Computed values

r2SCAN+rVV10 gives trigonal CoFeNi₄ [P3m1] a near-Fermi-level density of states (DOS, window half-width ≈ 0.4 eV) of 1.023 states/eV per atom, a spin polarization ratio near the Fermi energy of -72.73 % and a maximum local spin moment of 2.865 μB.
HSE06 predicts that a B dopant on a N site (site 1 of 2) in monoclinic C₃N₄Zr₇ [C2/m] (1 out of 12) has a near-Fermi-level density of states (DOS, window half-width ≈ 0.4 eV) of 0.202 states/eV per atom.
WC predicts that trigonal CoCu [P3m1] has a near-Fermi-level density of states (DOS, window half-width ≈ 0.4 eV) of 0.809 states/eV per atom, a spin polarization ratio near the Fermi energy of -51.06 % and a maximum local spin moment of 1.634 μB.
r²SCAN gives a W dopant on a Zr site in tetragonal Pt₃RhSi₄Zr₂ [P4̄m2] (1 out of 8) a near-Fermi-level density of states (DOS, window half-width ≈ 0.4 eV) of 0.304 states/eV per atom.
LDA gives monoclinic AgAu₈Pd₂ [C2/m] a near-Fermi-level density of states (DOS, window half-width ≈ 0.4 eV) of 0.323 states/eV per atom.
r2SCAN-L predicts that a Cd dopant on a Zn site in tetragonal Cu₃Zn [I4/mmm] (1 out of 9) has a near-Fermi-level density of states (DOS, window half-width ≈ 0.4 eV) of 0.283 states/eV per atom.
rev-vdW-DF2 predicts that a neutral vacant N site (site 1 of 4) in monoclinic As₄B₅Ga₃N₄ [Cm] (32-atom host supercell) has a near-Fermi-level density of states (DOS, window half-width ≈ 0.4 eV) of 0.111 states/eV per atom.
r²SCAN predicts that a Li dopant on a Mg site in trigonal AlGe₂MgY [P3m1] (dopant: Li, 25%) has a near-Fermi-level density of states (DOS, window half-width ≈ 0.4 eV) of 0.191 states/eV per atom.
v2-sregTM predicts that an Ag dopant on a Ni site (site 2 of 2) in hexagonal Ni₆SnZn [P6̄m2] (1 out of 18) has a near-Fermi-level density of states (DOS, window half-width ≈ 0.4 eV) of 0.964 states/eV per atom and a maximum local spin moment of 0.221 μB.
HSE06 predicts that a Ta dopant on a Nb site in beta-W-type InNb₃ (1 out of 24) (remark: doubtful: the cells may differ in a second way, such as a distortion that only some of them made, so their differences needn't come from the stated change) has a near-Fermi-level density of states (DOS, window half-width ≈ 0.4 eV) of 0.862 states/eV per atom.
HSE06 gives Cd substituting for Ga (site 3 of 4) in CaNi4Ga8 [C2/m] (1 in 16) a near-Fermi-level density of states (DOS, window half-width ≈ 0.4 eV) of 0.283 states/eV per atom.
HSE06 gives a neutral Mo vacancy (next to 2 Mo, 2 Nb and 4 Ti) in Ti2NbMo5 [I4/mmm] (32-atom cell) a near-Fermi-level density of states (DOS, window half-width ≈ 0.4 eV) of 0.851 states/eV per atom.
GGA-PBEsol predicts that a neutral Al-on-Y antisite (next to 5 Ag, 3 Al and 6 Y) in Y3Ag2Al [P-3m1] (36-atom cell) has a near-Fermi-level density of states (DOS, window half-width ≈ 0.4 eV) of 0.786 states/eV per atom.
r²SCAN predicts that an Ag dopant on a Pt site (12-fold site) in tetragonal GeInPt₅ [P4/mmm] (1 out of 20) has a near-Fermi-level density of states (DOS, window half-width ≈ 0.4 eV) of 0.342 states/eV per atom.
LDA predicts that a neutral vacant Y site (next to 6 S) in trigonal S₂SeY₃ [P3̄m1] (24-atom host supercell) has a near-Fermi-level density of states (DOS, window half-width ≈ 0.4 eV) of 0.415 states/eV per atom.
r²SCAN predicts that a neutral vacant Sr site in monoclinic GaIrO₆Sr₂ [C2/m] (30-atom host supercell) (remark: doubtful: two programs disagree under PBEsol) has a near-Fermi-level density of states (DOS, window half-width ≈ 0.4 eV) of 0.274 states/eV per atom, a total magnetization of the cell of 2.405 μB and a maximum local spin moment of 1.106 μB.
HSE06 predicts that tetragonal AgAu₁₂Zn₃ [P4/mmm] has a near-Fermi-level density of states (DOS, window half-width ≈ 0.4 eV) of 0.234 states/eV per atom.
r2SCAN+rVV10 gives Pb substituting for Sn (next to 8 In and 4 Sn) in In4Sn5 [I4/mmm] (1 in 15) (remark: doubtful) a near-Fermi-level density of states (DOS, window half-width ≈ 0.4 eV) of 0.445 states/eV per atom.
HSE06 gives a neutral vacant Y site (site 2 of 2) in tetragonal B₄NiY [I4/mmm] (24-atom host supercell) a near-Fermi-level density of states (DOS, window half-width ≈ 0.4 eV) of 0.174 states/eV per atom.
r²SCAN gives orthorhombic Au₃La₃Pd₂ [Cmcm] a near-Fermi-level density of states (DOS, window half-width ≈ 0.4 eV) of 0.527 states/eV per atom.
r2SCAN+SOC predicts that an Al dopant on a Si site in monoclinic AsS₂Sc₄Si [P2/m] (1 out of 4) has a near-Fermi-level density of states (DOS, window half-width ≈ 0.4 eV) of 0.299 states/eV per atom.
SG4 predicts that the neutral Li interstitial in monoclinic ordered Sn₀.₄Ge₀.₆ [C2/m] (30-atom host supercell) has a near-Fermi-level density of states (DOS, window half-width ≈ 0.4 eV) of 0.227 states/eV per atom.
HSE06 predicts that a neutral Mo interstitial in monoclinic ordered W₀.₅Mo₁.₅C [P2] (24-atom host supercell) has a near-Fermi-level density of states (DOS, window half-width ≈ 0.4 eV) of 0.407 states/eV per atom.
N12 predicts that Ni substituting for Pt in B20 PtAl [P213] (1 in 32) (remark: doubtful) has a near-Fermi-level density of states (DOS, window half-width ≈ 0.4 eV) of 0.205 states/eV per atom.
rVV10 predicts that monoclinic S₄SnZr [Cm] has a near-Fermi-level density of states (DOS, window half-width ≈ 0.4 eV) of 0.181 states/eV per atom, a shear modulus (VRH average) of 17.96 GPa, an E_VRH of 46.19 GPa and a ν_VRH of 0.286.
vdW-DF-cx gives a S dopant on a P site in orthorhombic Ni₂O₅P [Fddd] (1 out of 4) a near-Fermi-level density of states (DOS, window half-width ≈ 0.4 eV) of 0.233 states/eV per atom, a total magnetization of the cell of 0.001 μB and a maximum local spin moment of 1.288 μB.
GGA-PBEsol predicts that triclinic ordered Hf₀.₈₇₅Zr₀.₁₂₅N [P1̄] has a near-Fermi-level density of states (DOS, window half-width ≈ 0.4 eV) of 0.311 states/eV per atom.
SOGGA gives monoclinic Co₄Ni₄ScTi₃ [Cm] a near-Fermi-level density of states (DOS, window half-width ≈ 0.4 eV) of 1.278 states/eV per atom, a spin polarization ratio near the Fermi energy of -18.27 % and a maximum local spin moment of 0.798 μB.
GGA-PBEsol predicts that a neutral vacant Mo site in orthorhombic MoW₂ [Cmmm] (24-atom host supercell) has a near-Fermi-level density of states (DOS, window half-width ≈ 0.4 eV) of 0.566 states/eV per atom.
r2SCAN+rVV10 predicts that triclinic Se₄TaTi [P1̄] has a near-Fermi-level density of states (DOS, window half-width ≈ 0.4 eV) of 0.463 states/eV per atom.
GGA-PBEsol gives trigonal PdSiZr [P31m] a near-Fermi-level density of states (DOS, window half-width ≈ 0.4 eV) of 0.496 states/eV per atom.
PBEsol+D3(BJ)-ATM gives a neutral vacant Sn site in trigonal RuSnU [P31m] (27-atom host supercell) a near-Fermi-level density of states (DOS, window half-width ≈ 0.4 eV) of 1.918 states/eV per atom, a spin polarization ratio near the Fermi energy of 51.62 %, a total magnetization of the cell of 11.67 μB and a maximum local spin moment of 1.510 μB.